NaCeIn2Cl6 [C2/m]
functional: r2SCAN+U
E above hull: 37 meV per atom
mass density: 3.29 g/cm3

Pt₃Co₁₃ [P-6m2, No. 187]
functional: r2SCAN meta-GGA
number of electrons in occupied 3d states per Co atom: 7.7
centroid of the occupied Co 3d PDOS (E_F = 0): -2.82 eV
number of electrons in occupied 5d states per Pt atom: 9.0
centroid of the occupied Pt 5d PDOS (E_F = 0): -4.19 eV

Zn₅Pt₂Mg [Immm, No. 71]
functional: r2SCAN meta-GGA
electronic density of states at the Fermi level N(E_F): 0.29 per eV per atom

C18H12AuS12 [P-1]
functional: r2SCAN+rVV10
bulk modulus (K): 15.8 GPa

GaCs₅As₂ [R-3m, No. 166]
functional: r2SCAN+rVV10
mean atomic volume: 67 Å³/atom

BiIn₅Ca₂ [Pbam, No. 55]
functional: r2SCAN meta-GGA
closest Ca–Bi contact distance: 3.25 angstrom
smallest indium–indium separation d_min: 3.25 angstrom

TiTcRhSn [F-43m]
functional: r2SCAN meta-GGA
interband ε_2 at 0.5 eV: 9.4
interband ε_2 at 0.75 eV: 8.5
interband ε_2 at 1 eV: 8.8
interband ε_2 at 1.25 eV: 13
interband ε_2 at 1.5 eV: 18
interband ε_2 at 2 eV: 30

Ba₆N₃ClF₂ [P-3m1, No. 164]
functional: r2SCAN+rVV10 shifted to the HSE06 gap
calculated absorption onset relative to the band gap: 0.26 eV
photon energy at which the direct absorption coefficient reaches 10 μm⁻¹: 2.96 eV
direct absorption coefficient at 589 nm: 0.96 per μm
ideal solar cell efficiency for a 0.5 μm thick absorber with direct absorption only: 19.7 %

C₅H₃Ag₂N₃O₅ [P2₁/c, No. 14]
functional: r2SCAN + spin-orbit coupling
hole-band spin splitting: 0.00 meV
spin-splitting parameter α of the valence band: 0.00 eV Å
SOC-induced conduction-band spin splitting: 0.00 meV
spin-splitting parameter α of the conduction band: 0.00 eV Å

IrLa₂ [Cmc2₁, No. 36], 193Ir Mössbauer spectrum
functional: r2SCAN meta-GGA
Ir isomer shift relative to Ir metal: 2.87 mm/s

Sn₄AuK₃ [Pmmn, No. 59]
functional: r2SCAN meta-GGA
hole eff. mass (c direction): 0.28 m_e
hole mass along the a-axis: 0.45 m_e

SnFeLa₄ [P-1, No. 2]
functional: r2SCAN meta-GGA
total DOS at the Fermi energy calculated with SOC: 0.73 per eV per atom

Cs2RbLaF6 [P21/c]
functional: r2SCAN + spin-orbit coupling
E_g (r2SCAN+SOC): 6.86 eV

CrHgBa₂O₆ [P-1, No. 2]
functional: r2SCAN meta-GGA
number of electrons in occupied 2p states per O atom: 5.0
occupied O 2p band centre relative to the VBM: -2.80 eV

Ag₂TlLiBr₆ [R3, No. 146]
functional: r2SCAN + spin-orbit coupling
E_g (r2SCAN+SOC): 0.66 eV

Li₂CsICl₂ [P2₁/m, No. 11]
functional: r2SCAN+rVV10
Li quadrupolar coupling magnitude: 0.126 MHz
position of the highest-frequency peak in the lithium NQR spectrum: 0.070 MHz
principal EFG component V_zz at the I site: 1.48 ×10²¹ V/m²
quadrupole asymmetry parameter for iodine: 0.56
I quadrupolar coupling magnitude: 24.7 MHz
position of the highest-frequency peak in the iodine NQR spectrum: 7.03 MHz

ScHfCoIr [F-43m]
functional: r2SCAN meta-GGA
bulk elastic modulus: 166 GPa

CaGa3(BO3)4 [R32]
functional: r2SCAN meta-GGA
average Bader volume of Ca: 11.7 Å³
average Bader volume of Ga: 6.9 Å³
average Bader volume of B: 1.4 Å³
average Bader volume of O: 13.0 Å³

MgZn3 [P63/mmc]
functional: r2SCAN meta-GGA
mean atomic volume: 16 Å³/atom

Zn₆AgRh [Pmm2, No. 25]
functional: r2SCAN meta-GGA
electronic density of states at the Fermi level N(E_F): 0.27 per eV per atom

Na4EuSi2Se6 [C2]
functional: r2SCAN+rVV10
principal EFG component V_zz at the Eu site: -2.95 ×10²¹ V/m²
quadrupole asymmetry parameter for europium: 0.08
Eu quadrupolar coupling magnitude: 64.4 MHz
position of the highest-frequency peak in the europium NQR spectrum: 19.3 MHz
principal EFG component V_zz at the Si site: -3.27 ×10²¹ V/m²
quadrupole asymmetry parameter for silicon: 0.10

La6PdAg2 [Amm2]
functional: r2SCAN meta-GGA
electronic density of states at the Fermi level N(E_F): 0.92 per eV per atom

SnIn₂CaO₆ [R3, No. 146]
functional: HSE06 hybrid DFT
calculated band-gap energy: 3.4 eV

Ga₂Fe₂YB [P4/mmm, No. 123]
functional: r2SCAN meta-GGA
λ at the reflectance dip: 420 nm
reflectance at the dip minimum: 39 %